According to DFT (LDA), NaSr2CBr in P4mm (+0.75% uniaxial strain along [100]) has an average DOS within approximately ±0.2 eV of the Fermi level of 0.351 states/eV per atom.
According to WC, CdCu in Amm2, #38 has an average DOS within approximately ±0.2 eV of the Fermi level of 0.321 states/eV per atom and a mean Fermi velocity ⟨vF⟩ of 12.22 10⁵ m/s.
At the DFT-PBEsol level, Fe2PtNi in Pmmm (+1.6% biaxial strain in the (010) plane) shows an average DOS within approximately ±0.2 eV of the Fermi level of 0.661 states/eV per atom, a mean Fermi velocity ⟨vF⟩ of 3.816 10⁵ m/s, a spin polarization around the Fermi energy of -48.63 %, a largest on-site spin moment of 2.707 μ_B, a total energy per atom referenced to zero strain of 5.759 meV/atom and an average in-plane stress (tensile positive) of 4.421 GPa.
At the DFT-PBE level, TiW5 in Cmmm (at 3 GPa) shows an average DOS within approximately ±0.2 eV of the Fermi level of 0.654 states/eV per atom.
According to DFT-PBE, PbGe7 in P3m1, #156 (+2.4% uniaxial strain along [1-100]) has an average DOS within approximately ±0.2 eV of the Fermi level of 0.145 states/eV per atom and a uniaxial normal stress (compression negative) of 1.937 GPa.
At the DFT-PBEsol level, Cd2SSe in P4/mmm (+1% biaxial strain in the (001) plane) (remark: doubtful) shows an average DOS within approximately ±0.2 eV of the Fermi level of 0.118 states/eV per atom.
At the DFT-PBEsol level, Co2Ni3Cu2 in Cm, #8 (+1.6% uniaxial strain along [001]) shows an average DOS within approximately ±0.2 eV of the Fermi level of 1.124 states/eV per atom, a spin polarization around the Fermi energy of -68.31 %, a largest on-site spin moment of 1.670 μ_B, a total energy per atom referenced to zero strain of 1.511 meV/atom and a uniaxial normal stress (compression negative) of 2.832 GPa.
According to DFT-PBE, CrWN2 in P-6m2 (-1% biaxial strain in the (0001) plane) has an average DOS within approximately ±0.2 eV of the Fermi level of 0.780 states/eV per atom, a mean Fermi velocity ⟨vF⟩ of 3.546 10⁵ m/s and a largest on-site spin moment of 0.000 μ_B.